Calculated properties

crystal	system	theory	remark	vacancy-hop activation energy relative to Ta self-diffusion (migration barrier difference minus binding energy) [eV]
W atom occupying an Ta site in amorphous Cu50Ta50	unweighted average over sites	RPBE on r2SCAN geometries	the same calculation in r2SCAN missed its lab check; a learned potential made the glass; some hops don't start from their lowest state; only 2 sites gave a value; sites were chosen for an easy hop of the host's atom	0.65
Li atom occupying an Ta site in amorphous Ru50Ta50	unweighted average over sites	RPBE on r2SCAN geometries	the same calculation in r2SCAN missed its lab check; a learned potential made the glass; only 2 sites gave a value; sites were chosen for an easy hop of the host's atom	-0.64
Ir atom occupying an Ta site in amorphous Ta50N32O18	unweighted average over sites	RPBE on r2SCAN geometries	not checked against measurements; a learned potential made the glass; some hops end in hardly any well; some hops differ from the host atom's; other atoms move most in some hops; sites were chosen for an easy hop of the host's atom	0.25
Ru atom occupying an Ta site in amorphous Ni50Ta50	unweighted average over sites	RPBE on r2SCAN geometries	the same calculation in r2SCAN missed its lab check; a learned potential made the glass; only 2 sites gave a value; sites were chosen for an easy hop of the host's atom	0.93
Pd atom occupying an Ta site in amorphous Ta4N5	unweighted average over sites	r2SCAN meta-GGA	not checked against measurements; a learned potential made the glass; some hops differ from the host atom's; only 2 sites gave a value; sites were chosen for an easy hop of the host's atom	0.57
Ge on Ta's site in amorphous Ru50Ta50	mean over sites	r2SCAN meta-GGA	this method missed its lab check; a learned potential made the glass; only 1 site gave a value; sites were chosen for an easy hop of the host's atom	-1.31
Bi atom occupying an Ta site in amorphous TaN	unweighted average over sites	RPBE on r2SCAN geometries	not checked against measurements; a learned potential made the glass; some hops end in hardly any well; some hops differ from the host atom's; only 1 site gave a value; sites were chosen for an easy hop of the host's atom	-1.63